According to r2SCAN-D4//ωB97X-D3(BJ), the gas-phase dissociative electron attachment e⁻ + C2HCl3 → CCl2CH⁻ (as loosely held pieces) + Cl (parent molecule: trichloroethylene) (remark: not checked against measurements) has a thermochemical threshold energy at 0 K of 1.16 eV.
At the PBE0-D3(BJ)//ωB97X-D3(BJ) level, the gas-phase dissociative ionization e⁻ + MoCp(CO)(NO) → Mo(CO)(NO) + Cp⁺ + 2 e⁻ (remark: not checked against measurements; the double hybrid and the other functionals disagree; a ground state's spin is unsure) shows a thermochemical threshold energy at 0 K of 12.66 eV.
According to CCSD(T)//ωB97X-D3(BJ), the capture of a free electron by vapor-phase RuCl3(OH) with dissociation to RuCl3⁻ + OH (remark: not checked against measurements; a large triples correction) has a thermochemical threshold energy at 0 K of -1.16 eV.
According to r2SCAN-D4//ωB97X-D3(BJ), the gas-phase dissociative ionization e⁻ + Sn(NEtMe) → Sn + NEtMe⁺ (rearranged) + 2 e⁻ (remark: not checked against measurements; an atom's spin-orbit lowering may be too small) has a thermochemical threshold energy at 0 K of 7.77 eV.
At the PBE0-D3(BJ)//ωB97X-D3(BJ) level, the gas-phase dissociative ionization e⁻ + SiBr(NMe2) → Si(NMe2)⁺ + Br + 2 e⁻ (remark: not checked against measurements) shows a thermochemical threshold energy at 0 K of 10.32 eV.
According to r2SCAN-D4//ωB97X-D3(BJ), the gas-phase dissociative ionization e⁻ + SiH(NMe2)3 → SiH(NMe2)2 + NMe2⁺ + 2 e⁻ (remark: not checked against measurements; a ground state's spin is unsure; the ion is taken intact, though it has a lower isomer) has a thermochemical threshold energy at 0 K of 12.35 eV.
At the B2GP-PLYP-D3(BJ)//ωB97X-D3(BJ) level, the gas-phase dissociative electron attachment e⁻ + RuH(CO)2 → Ru(CO)2⁻ + H (remark: not checked against measurements) shows a thermochemical threshold energy at 0 K of 0.98 eV.
At the ωB97M-V//ωB97X-D3(BJ) level, the gas-phase dissociative electron attachment e⁻ + CF3COMe → CF3C(O)CH2 + H⁻ (parent molecule: 1,1,1-trifluoroacetone) (remark: not checked against measurements) shows a thermochemical threshold energy at 0 K of 3.30 eV.
According to ωB97M-V//ωB97X-D3(BJ), the gas-phase dissociative electron attachment e⁻ + c-C5F8 → C5F7⁻ (SMILES F[C]1C(F)=C(F)C(F)(F)C1(F)F) + F (parent molecule: octafluorocyclopentene) (remark: not checked against measurements) has a thermochemical threshold energy at 0 K of 2.24 eV.
According to CCSD(T)//ωB97X-D3(BJ), the gas-phase dissociative ionization e⁻ + InH2(NMe2) → InH(NMe2) + H⁺ + 2 e⁻ (remark: not checked against measurements) has a thermochemical threshold energy at 0 K of 16.67 eV.
According to PBE0-D3(BJ)//ωB97X-D3(BJ), the reaction ZnBr2(g) + e⁻ → ZnBr⁺(g) + Br⁻(g) + e⁻ (remark: not checked against measurements) has a thermochemical threshold energy at 0 K of 9.25 eV.
According to CCSD(T)//ωB97X-D3(BJ), the gas-phase EI fragmentation MnOCl2 + e⁻ → [MnOCl]⁺ (rearrangement ion) + Cl + 2e⁻ (remark: not checked against measurements; some of this molecule's thresholds have a large triples correction; spin-contaminated; a ground state's spin is unsure) has a thermochemical threshold energy at 0 K of 12.91 eV.
At the ωB97M-V//ωB97X-D3(BJ) level, the reaction CF3CH2CH3(g) + e⁻ → CH3CHCF3⁺(g) + H⁻(g) + e⁻ (parent molecule: 1,1,1-trifluoropropane) (remark: not checked against measurements) shows a thermochemical threshold energy at 0 K of 12.27 eV.
According to r2SCAN-D4//ωB97X-D3(BJ), the gas-phase electron-impact dissociative ionization e + TaCl3 → TaCl2⁺ + Cl + 2e (remark: not checked against measurements; a ground state's spin is unsure) has a thermochemical threshold energy at 0 K of 12.61 eV.
According to ωB97M-V//ωB97X-D3(BJ), the gas-phase dissociative ionization e⁻ + HfCp(OH)3 → HfCp(OH)2⁺ + OH + 2 e⁻ (remark: not checked against measurements) has a thermochemical threshold energy at 0 K of 11.19 eV.
At the B2GP-PLYP-D3(BJ)//ωB97X-D3(BJ) level, the process Si2H4(g) + e⁻ → Si2H3(g) + H⁺(g) + 2e⁻ (parent molecule: disilene) (remark: not checked against measurements) shows a thermochemical threshold energy at 0 K of 16.89 eV.
At the ωB97M-V//ωB97X-D3(BJ) level, the reaction SnH3(CF3)(g) + e⁻ → SnH3⁺(g) + CF3⁻(g) + e⁻ (remark: not checked against measurements) shows a thermochemical threshold energy at 0 K of 8.62 eV.
According to PBE0-D3(BJ)//ωB97X-D3(BJ), the gas-phase dissociative electron attachment e⁻ + SnCl2(NEtMe) → SnCl2 + NEtMe⁻ (remark: not checked against measurements) has a thermochemical threshold energy at 0 K of 0.56 eV.
At the B2GP-PLYP-D3(BJ)//ωB97X-D3(BJ) level, dissociative electron attachment to gas-phase SiHCl2 yielding SiCl2⁻ + H (remark: not checked against measurements) shows a thermochemical threshold energy at 0 K of 0.82 eV.
At the r2SCAN-D4//ωB97X-D3(BJ) level, the gas-phase dissociative electron attachment e⁻ + Mo(CO)2(CNMe) → Mo(CO)(CNMe)⁻ + CO (CNMe: methyl isocyanide) (remark: not checked against measurements) shows a thermochemical threshold energy at 0 K of 1.51 eV.
According to B2GP-PLYP-D3(BJ)//ωB97X-D3(BJ), the gas-phase dissociative ionization e⁻ + n-C5H12 → CH3CH2CHCH2CH3 + H⁺ + 2 e⁻ (parent molecule: pentane) (remark: this method's mean absolute error is over its lab check's limit) has a thermochemical threshold energy at 0 K of 17.66 eV.
At the PBE0-D3(BJ)//ωB97X-D3(BJ) level, the gas-phase ion-pair formation e⁻ + SiH2Et2 → SiHEt2⁺ + H⁻ + e⁻ (remark: not checked against measurements) shows a thermochemical threshold energy at 0 K of 9.69 eV.
According to r2SCAN-D4//ωB97X-D3(BJ), the gas-phase dissociative ionization e⁻ + Ru(Me-amd)2 → Ru(Me-amd)⁺ + Me-amd + 2 e⁻ (Me-amd: N,N'-dimethylacetamidinato) (remark: not checked against measurements) has a thermochemical threshold energy at 0 K of 10.07 eV.
According to PBE0-D3(BJ)//ωB97X-D3(BJ), the gas-phase ion-pair formation e⁻ + ZnMe(GeH3) → Zn(GeH3)⁺ + CH3⁻ + e⁻ (remark: not checked against measurements) has a thermochemical threshold energy at 0 K of 9.83 eV.